| Formula | Symmetry | System | Theory | Remark | Result |
|---|---|---|---|---|---|
| ZnN6 | C2, monoclinic | nitrogen-site carbon (site 6 of 8), 2.08% C | PBEsol+D3 | - | computed largest energy gap near the Fermi level 2.971 eV; computed HOMO-LUMO energy gap ΔEHL 0.755 eV |
| (110) ZrPbO4 surface | I4_1/a, tetragonal | 7.4 Å film | r²SCAN | - | computed direct band gap 1.240 eV |
| HfTaSSe3 | P3m1, trigonal | neutral vacant hafnium site, 24-atom cell | r2SCAN+D3(BJ) | - | mean outward relaxation of the nearest neighbours around the defect -0.003 Å; maximum displacement of a host atom from its unrelaxed position 0.040 Å |
| (100) Pt2Cu5Ge surface | Pbam, orthorhombic | 5.2 Å film | HSEsol | - | computed energy gap 0.00 eV |
| Ir2RhAl8 | - | (001) slab, about 11 Å thick (on the ordered crystal's own axes), with Ti for the outermost Al | PBEsol | - | ⟨dNN⟩ 2.525 Å; height difference Δz between the highest and lowest atoms 9.847 Å; nearest-neighbour separation between a substitutional atom and the host film 2.540 Å |
| SrCu4Sn | F-43m, cubic | copper-site manganese, 1 in 16 | r²SCAN | - | ΔE_sub 0.46 eV |
| (100) CsVSe2 surface | C2/c, monoclinic | 10.5 Å film | PBEsol+DMFT | - | maximum long-time d-shell magnetic moment in the paramagnetic phase 1.669 Bohr magnetons; largest instantaneous d-shell magnetic moment 2.318 Bohr magnetons; quasiparticle mass enhancement 3.334 |
| (11-20) Ta2W surface | P-3m1, trigonal | 9.1 Å film | HSE06 | - | electronic density of states near the Fermi level (within about 0.2 eV) 0.775 states/eV per atom |
| ordered In0.875Al0.125Sb | Amm2, orthorhombic | neutral vacant indium site (site 2 of 4), 32-atom cell, from the pure elements | HSE06 | doubtful: it includes the strain energy of another functional's geometry | formation enthalpy 3.19 eV |
| Ga3AlAs2Sb2 | Pm, monoclinic | gallium-site lead (site 3 of 3), 1 in 12 | PET-OMAD-S (machine-learned potential) | - | ΔE_sub 1.24 eV |
| LaScAl4 | F-43m, cubic | scandium-site zirconium, 1 in 4 | r²SCAN | - | electronic density of states near the Fermi level (within about 0.4 eV) 0.538 states/eV per atom |
| GaAlPSb | P-4m2, tetragonal | phosphorus-site silicon (next to 4 Al), 1 in 8 | HSE06 | - | computed largest energy gap near the Fermi level 1.004 eV; computed HOMO-LUMO energy gap ΔEHL 0.000 eV |